Simulation summary

Cu2Ga2Te3S in C2, temperature: 300
functional: PBEsol
κL in the highest-conductivity direction (BTE, PBEsol, 300 K): 8.46 W/mK
directionally averaged isotopically pure lattice thermal conductivity κ_lat at 300 K from the Boltzmann transport equation with the PBEsol functional: 8.43 W/mK
proportion of heat-carrying phonon scattering caused by 4-phonon interactions at 300 K (Peierls-Boltzmann equation, DFT-PBEsol): 15.8 %
phonon mean free path at 50% cumulative lattice thermal conductivity at 300 K (BTE, PBEsol): 118.6 nm
κ_lat (a axis, 300 K, PBEsol BTE): 8.45 W/mK
lattice thermal conductivity along the b axis at 300 K from the Boltzmann transport equation with PBEsol: 8.19 W/mK

ordered Cd0.25Zn0.75Se in #215, temperature: 300
functional: PBEsol
κL in the highest-conductivity direction (BTE, PBEsol, 300 K): 8.33 W/mK
directionally averaged isotopically pure lattice thermal conductivity κ_lat at 300 K from the Boltzmann transport equation with the PBEsol functional: 8.52 W/mK
proportion of heat-carrying phonon scattering caused by 4-phonon interactions at 300 K (Peierls-Boltzmann equation, DFT-PBEsol): 17.5 %
phonon mean free path at 50% cumulative lattice thermal conductivity at 300 K (BTE, PBEsol): 139.1 nm
κ_lat (a axis, 300 K, PBEsol BTE): 8.33 W/mK
lattice thermal conductivity along the b axis at 300 K from the Boltzmann transport equation with PBEsol: 8.33 W/mK

Dy2TeS2 in #71, temperature: 300
functional: PBEsol
κL in the highest-conductivity direction (BTE, PBEsol, 300 K): 3.11 W/mK
directionally averaged isotopically pure lattice thermal conductivity κ_lat at 300 K from the Boltzmann transport equation with the PBEsol functional: 2.30 W/mK
proportion of heat-carrying phonon scattering caused by 4-phonon interactions at 300 K (Peierls-Boltzmann equation, DFT-PBEsol): 25.1 %
phonon mean free path at 50% cumulative lattice thermal conductivity at 300 K (BTE, PBEsol): 10.0 nm
κ_lat (a axis, 300 K, PBEsol BTE): 2.40 W/mK
lattice thermal conductivity along the b axis at 300 K from the Boltzmann transport equation with PBEsol: 3.11 W/mK

CuGaSnSe4 in I-4, temperature: 300
functional: PBEsol
κL in the highest-conductivity direction (BTE, PBEsol, 300 K): 4.42 W/mK
directionally averaged isotopically pure lattice thermal conductivity κ_lat at 300 K from the Boltzmann transport equation with the PBEsol functional: 4.23 W/mK
proportion of heat-carrying phonon scattering caused by 4-phonon interactions at 300 K (Peierls-Boltzmann equation, DFT-PBEsol): 10.1 %
phonon mean free path at 50% cumulative lattice thermal conductivity at 300 K (BTE, PBEsol): 62.8 nm
κ_lat (a axis, 300 K, PBEsol BTE): 4.01 W/mK
lattice thermal conductivity along the b axis at 300 K from the Boltzmann transport equation with PBEsol: 4.01 W/mK